Computed values

hydroxylated monoclinic HfO2(-111) surface (2.3 terminal OH/nm², 2.3 bridging OH/nm²), surface Hf atom (bonded to 6 O, and to O of the adsorbate; 1.8 Å below the adsorbate-free surface's top heavy atom) beside intact adsorbed BuOH, areal coverage of 0.76 per square nanometer
functional: PBEsol ΔSCF on r2SCAN+rVV10 geometries
remark: its lab check passed, but had no case like this; less sure for a transition metal in a compound
Hf 4f7/2 relative binding energy (substrate line set to zero): 0.14 eV